DFT results

compound	space group	system	method	remark	result
lautite (CuAsS)	-	(010) plane strained biaxially by -0.5%	DFT-r2SCAN	-	longest S–neighbour distance in the first coordination sphere 2.285 Å; strain perpendicular to the (010) plane 0.419 %
HfPtS4	P2/m	(100) plane strained biaxially by -1%	PBE+D3(BJ)	-	longest S–neighbour distance in the first coordination sphere 2.534 Å; strain perpendicular to the (100) plane 0.865 %
Ti2NbVS8	Pmmm	-	DFT-PBE	-	longest S–neighbour distance in the first coordination sphere 2.546 Å
beta-tin(II) sulfide	-	+0.8% strain applied along the [001] axis	rev-vdW-DF2	-	longest S–neighbour distance in the first coordination sphere 2.913 Å; average transverse strain -0.237 %
Cd5S3SeTe	Imm2	-	DFT-PBE	-	longest S–neighbour distance in the first coordination sphere 2.598 Å
HfSnS2Se2	Pm	(100) plane strained biaxially by +0.8%	PBE+D3(BJ)	-	longest S–neighbour distance in the first coordination sphere 2.764 Å; strain perpendicular to the (100) plane -0.702 %
MnCoTe2S2	Pm	(001) plane strained biaxially by +3.6%	DFT-PBE	doubtful	longest S–neighbour distance in the first coordination sphere 2.890 Å; strain perpendicular to the (001) plane -1.112 %
Mg3ZnS3Se	Pmm2	(001) plane strained biaxially by -1%	DFT-PBEsol	-	longest S–neighbour distance in the first coordination sphere 2.455 Å; strain perpendicular to the (001) plane 1.383 %
NbSnS4	C2/m	(100) plane strained biaxially by +2.4%	PBE+D3(BJ)	-	longest S–neighbour distance in the first coordination sphere 2.672 Å; strain perpendicular to the (100) plane -2.087 %
ordered Mo0.5W0.5S2	C2/m	(100) plane strained biaxially by -0.5%	PBE+D3(BJ)	-	longest S–neighbour distance in the first coordination sphere 2.403 Å; strain perpendicular to the (100) plane 0.169 %
antimony sulfide (Sb2S3)	Pnma	-1.5% strain applied along the [010] axis	PBE+D3(BJ)	-	longest S–neighbour distance in the first coordination sphere 2.663 Å; average transverse strain 0.511 %
Zr2TiSSe5	Cm	-1% uniaxial strain along [010]	r2SCAN+D3(BJ)	-	longest S–neighbour distance in the first coordination sphere 2.539 Å; average transverse strain 0.214 %
TaMo2ReS8	Pmm2	-0.5% biaxial strain in the (010) plane	r2SCAN+D3(BJ)	-	longest S–neighbour distance in the first coordination sphere 2.442 Å; strain perpendicular to the (010) plane 0.206 %
W3MoS2Te6	Pm	pressurized to 4 GPa	PBE+D3(BJ)	-	longest S–neighbour distance in the first coordination sphere 2.403 Å; ΔV/V -6.525 %
NbW2MoS8	Pmm2	-	r2SCAN+D3(BJ)	-	longest S–neighbour distance in the first coordination sphere 2.449 Å
Pb2SO5	C2/m	(001) plane strained biaxially by +2%	DFT-r2SCAN	-	longest S–neighbour distance in the first coordination sphere 1.489 Å; strain perpendicular to the (001) plane -1.491 %
demicheleite-(Cl) (bismuth sulfide chloride)	-	+1% strain applied along the [010] axis	PBE+D3(BJ)	-	longest S–neighbour distance in the first coordination sphere 2.721 Å; average transverse strain -0.388 %
W3MoS3Se5	Cm	(100) plane strained biaxially by -0.8%	PBE+D3(BJ)	-	longest S–neighbour distance in the first coordination sphere 2.413 Å; strain perpendicular to the (100) plane 0.304 %
Cd4SSeTe2	Pm	at 2 GPa	DFT-PBEsol	-	longest S–neighbour distance in the first coordination sphere 2.561 Å; ΔV/V -3.828 %
Mg3HgSTe3	Pmm2	+1% uniaxial strain along [100]	DFT-PBEsol	-	longest S–neighbour distance in the first coordination sphere 2.642 Å; average transverse strain -0.349 %
demicheleite-(I) (BiSI)	Pnma	-1.5% uniaxial strain along [100]	r2SCAN+D3(BJ)	-	longest S–neighbour distance in the first coordination sphere 2.748 Å; average transverse strain 0.327 %
La4O3S3	P2/m	at 4.5 GPa	DFT-PBEsol	-	longest S–neighbour distance in the first coordination sphere 2.967 Å; ΔV/V -5.418 %
TiSnS4	Imma	(100) plane strained biaxially by +1.5%	DFT-PBE	-	longest S–neighbour distance in the first coordination sphere 2.653 Å; strain perpendicular to the (100) plane -0.528 %
Na2Bi2S3Te	Cm	-0.8% uniaxial strain along [100]	DFT-PBE	-	longest S–neighbour distance in the first coordination sphere 3.237 Å; average transverse strain 0.162 %
ordered W0.75Mo0.25S2	Imm2	-	PBE+D3(BJ)	-	longest S–neighbour distance in the first coordination sphere 2.407 Å
Mo3ReS8	Pmm2	(010) plane strained biaxially by -3%	PBE+D3(BJ)	-	longest S–neighbour distance in the first coordination sphere 2.417 Å; strain perpendicular to the (010) plane 1.323 %
Zr2Sn2SSe7	Cm	(100) plane strained biaxially by -4.5%	PBE+D3(BJ)	-	longest S–neighbour distance in the first coordination sphere 2.708 Å; strain perpendicular to the (100) plane 4.384 %
CuHg3S4	Pmm2	(010) plane strained biaxially by -1%	DFT-PBEsol	-	longest S–neighbour distance in the first coordination sphere 2.554 Å; strain perpendicular to the (010) plane 1.022 %
bismuth disulfide (BiS2)	C2/m	-0.8% strain applied along the [100] axis	DFT-PBEsol	-	longest S–neighbour distance in the first coordination sphere 2.814 Å; average transverse strain 0.295 %
Pb2SSe	Pmm2	+1% uniaxial strain along [010]	DFT-PBE	-	longest S–neighbour distance in the first coordination sphere 3.221 Å; average transverse strain -0.107 %